Simulation summary

Q: What does r2SCAN+rVV10 give for a Pca2_1 Hf0.5Zr0.5O2 (011) slab in vacuum (12 cation layers) (polar c axis, alternating Hf/Zr planes, 1 × (F⁻ added to the positive face, O → F on the negative face) per 37 Å² surface cell) (remark: not checked against measurements; the k-mesh can miss a band edge)?
A: The ionization potential (IP) on the positive-polarization side is 8.28 eV, the ionization potential (IP) of the negative polar face is 6.09 eV, the EA (positive polar face) is 4.32 eV, the P− surface electron affinity is 2.13 eV and the calculated band gap (counting any surface states) is 3.96 eV.

Task: estimate the one-shot HSE06 on r2SCAN+rVV10 orbitals and geometries result for a Pca2_1 HfO2 (001) slab in vacuum (4 cation layers) (polar axis ∥ c, double-sided H2O adsorption at 2 per 26 Å² per face) (remark: not checked against measurements; it may have no barrier to the lower form; sensitive to the arrangement of H; only metastable; the k-mesh can miss a band edge).
Answer: ionization potential (IP) on the positive-polarization side 5.06 eV, ionization potential (IP) of the negative polar face 5.78 eV, EA (positive polar face) 0.70 eV, P− surface electron affinity 1.42 eV and calculated band gap (counting any surface states) 4.36 eV

Q: What does one-shot HSE06 on r2SCAN+rVV10 orbitals and geometries give for a Pca2_1 ZrO2 (111) slab in vacuum (5 cation layers) (polar axis c, in-plane lattice relaxed, with areas as cut, with 1 × (OH⁻ added on the positive face and H⁺ added on the negative face) per 46 Å² cell) (remark: not checked against measurements; sensitive to the arrangement of H; the k-mesh can miss a band edge)?
A: The ionization potential (IP) on the positive-polarization side is 7.15 eV, the ionization potential (IP) of the negative polar face is 7.18 eV, the EA (positive polar face) is 1.70 eV, the P− surface electron affinity is 1.74 eV and the calculated band gap (counting any surface states) is 5.45 eV.

Task: estimate the one-shot HSE06 on r2SCAN+rVV10 orbitals and geometries result for a freestanding anatase-phase (I41/amd) TiO2 nanosheet with (112) faces and 6 cation layers (uncapped, biaxial strain: +2%) (remark: this method missed its lab check; the k-mesh can miss a band edge).
Answer: IE from the bulk valence band edge (two-face mean) 8.84 eV

Q: What does one-shot HSE06 on r2SCAN+rVV10 orbitals and geometries give for a free-standing (100) film of 6 cation layers cut from θ (C2/m) Al2O3 (indexed on a 11.8 × 2.9 × 5.6 Å cell, at -2% biaxial strain, bare) (remark: this method missed its lab check; the k-mesh can miss a band edge)?
A: The IE from the bulk valence band edge (two-face mean) is 7.98 eV.

Q: What does r2SCAN+rVV10 give for a free-standing (101) film of 6 cation layers cut from tetragonal (P42/nmc) HfO2 (indexed on a 3.6 × 3.6 × 5.2 Å cell, bare, doped with 1 Ce for Hf per 45 Å² cell, dopants in the middle layers) (remark: not checked against measurements; the k-mesh can miss a band edge)?
A: The VBM depth below the mean vacuum level of the two faces is 7.14 eV, the mean electron affinity of the two faces is 5.18 eV and the calculated band gap (counting any surface states) is 1.97 eV.

Q: What does one-shot HSE06 on r2SCAN+rVV10 orbitals and geometries give for an unsupported (-111) nanosheet comprising 6 cationic layers of m-HfO2 (P21/c) (bare slab, 2 Al_Hf + 1 V_O per 44 Å² cell, Al in the 2nd cation layer) (remark: not checked against measurements; the k-mesh can miss a band edge)?
A: The ionization potential (IP) at the face nearest the dopants is 7.32 eV, the ionization energy at the surface far from the dopants is 7.59 eV, the χ (dopant-side surface) is 1.79 eV, the E_vac − E_CBM at the far surface is 2.06 eV and the calculated band gap (counting any surface states) is 5.53 eV.

Q: What does one-shot HSE06 on r2SCAN+rVV10 orbitals and geometries give for a free-standing (100) film of 6 cation layers cut from β (C2/m) Ga2O3 (indexed on a 12.2 × 3.0 × 5.8 Å cell, 2×1 cell, with 1 × (O replaced by 2 Cl) on each face per 35 Å² cell) (remark: this method missed its lab check; the k-mesh can miss a band edge)?
A: The IE from the bulk valence band edge (two-face mean) is 10.04 eV.